Computed values

r2SCAN meta-GGA gives L12 TiPt₃ a computed band gap of 0.0 eV.

r2SCAN meta-GGA gives K2LiAlAs2 (Ibam) a volume of 25 Å³ per atom.

r2SCAN meta-GGA gives SrBr2 (C2/m) a density of 3.85 g/cm³ and a cohesive energy of 3.88 eV/atom. In experiments on SrBr2 (P4/n), the cohesive energy is 263.6 kcal/mol, or 3.81 eV per atom. In experiments on SrBr2 (tetragonal, P4/n), the density is 4.216 g/cm³ (298 K).

r2SCAN meta-GGA predicts that EuGaPO₄ (#11) (remark: the magnetic order is undecided) has a largest atomic moment of 6.70 μB, a magnetisation of 0.71 T and a lead of parallel spins over the best other order of 0.0 meV per magnetic atom.

DFT (PBE) gives NaBrF₄ (#140) a computed least direct gap of 2.97 eV.

HSE06 hybrid DFT gives Li₃NbSe₄ (#215) a magnetic moment of 0.0 μB per atom.

a learned potential, harmonic, on a structure that the potential relaxed and DFT didn't predicts that HgTlSi₅As₃ (#156) has a lowest optical phonon at Γ (negative if imaginary) by a learned potential of 14 cm⁻¹, a highest phonon at Γ without the LO shift by a learned potential of 519 cm⁻¹, a lowest phonon among the waves that double the cell (negative if imaginary) by a learned potential of 9 cm⁻¹, a most imaginary phonon (negative, or 0 if there is none) by a learned potential of 0 cm⁻¹, a top of the phonon spectrum by a learned potential of 519 cm⁻¹ and a mean phonon frequency by a learned potential of 222 cm⁻¹.

r2SCAN meta-GGA gives NdThOs₃Si₃ (#129) (no spin) a formation energy of -0.8 eV per atom.

r2SCAN meta-GGA predicts that KGd4O2N3 (R-3m) has a density of 7.75 g/cm³, an energy above competing phases of 1 meV/atom and a cohesive energy of 5.93 eV/atom.

HSEsol predicts that BaAg₂SnS₄ (#23) has a magnetic moment of 0.0 μB per atom.

r2SCAN meta-GGA predicts that CaNiSn (#14) has a volume of 22 Å³ per atom.

DFT (PBE) predicts that Ti2TaNb (Fm-3m) has a shear modulus of 15 GPa and a Young's modulus of 42 GPa.